DFT results

HSE06 hybrid DFT gives an In2PSb(110) slab in I-42d, tetragonal (d_slab = 8.8 Å) a calculated minimum direct band gap of 1.605 eV.
r2SCAN+D3(BJ) gives a nanosheet of YHBrI in P6_3mc, hexagonal (3 layers thick) a calculated minimum direct band gap of 3.483 eV.